First-principles data

formula; symmetry; case; method; result
HfTiO4; P2_12_12; under +1.5% shear between [100] and [010]; PBEsol; "energy relative to the unstrained cell 0.894 meV/atom; shear stress 1.718 GPa"
LuScSi2O7; C2; +3% biaxial (001) strain at constant perpendicular cell length; PBEsol; "energy relative to the unstrained cell 22.14 meV/atom; mean in-plane stress, positive in tension 9.753 GPa"